Computed values

crystal & space group & method & HSE06 mean altermagnetic band splitting [eV] \\
\hline
VS & P63/mmc & a test of r²SCAN+rVV10's magnetic order (no splitting calculated) & 0.000 \\